Q: What does a learned potential (on structures that it relaxed and DFT didn't) give for AgBiO₂ [P2₁/m] (ion: Ag, by: vacancy, directions: 1)?
A: The migration barrier for Ag by vacancies along the easiest path, by a learned potential is 0.09 eV.